Task: estimate the DFT (PBEsol) result for C15b MgLaNi4 (biaxially strained by -3% in the (001) plane).
Answer: density of states within about 0.2 eV of the Fermi energy 0.959 states/eV per atom, elastic strain energy 14.09 meV atom⁻¹ and average in-plane stress (σxx + σyy)/2 (tensile > 0) -5.302 GPa